SnPtSe4, 2D sheet by GLLB-SC => calculated smallest direct gap 1.829 eV
HfSi3C4 (P3m1) by revPBE => calculated smallest direct gap 1.287 eV
CaSnF4 (P4/nmm), fixed CaPbF4 cell by HSE06@PBE => calculated smallest direct gap 4.514 eV
barium dichloride (Pnma) by GLLB-SC => calculated smallest direct gap 8.655 eV